Simulation summary

NiPt (R-3m) / PBEsol / resistivity ρ_a at T = 300 K 3.8 uOhm cm / resistivity ρ_c at T = 300 K 6.5 uOhm cm